First-principles data

bilayer of α-In2Se3-type Al2Se3 (fourfold side down) with its upper layer shifted 7/12 of the cell's long diagonal from AbBcA AcCbA stacking, sites lettered from the bottom, anions in capitals, AbBcA BaAcB is at 1/3 by r2SCAN+rVV10 (remark: not checked against measurements; rough, as the gap is nearly or fully closed) => ΔE vs. AbBcA BaAcB stacking 9.35 meV per unit cell, interlayer spacing d (between the facing atomic planes) 3.419 Å, potential step (top vacuum minus bottom vacuum) -3815.0 mV